First-principles data

Crystal, Space group, Case, Theory, Remark, Result
trigonal CaInGaF6, "P312, #149", "neutral H interstitial (H_i), simulation box of 27 atoms", HISS, -, calculated E_LUMO − E_HOMO 2.299 eV; total magnetic moment per cell 1 μ_B; largest single-site spin moment (m_max) 0.106 μ_B
tetradymite-type Bi2Te2Se, R-3m, "Zr substituting for Bi, 1 in 14", HSE06+D3(BJ), -, calculated E_LUMO − E_HOMO 0.000 eV
Sn4S3Se4Te, Pm, "neutral S vacancy (site 1 of 3), 24-atom cell", DFT-LDA, -, calculated E_LUMO − E_HOMO 0.000 eV
hexagonal Mn3Al9Si, "P6_3/mmc, #194", "substitutional vanadium impurity at the Mn site, 1 out of 6", r²SCAN0, "doubtful: the moment doesn't fit the electron count, so bands are partly filled on this k-mesh", calculated E_LUMO − E_HOMO 0.000 eV; total magnetic moment per cell 6.503 μ_B; largest single-site spin moment (m_max) 2.713 μ_B